DFT results

## MgPdPtCu (F-43m)
r²SCAN results
states at Fermi level with spin-orbit coupling: 0.20 per eV per atom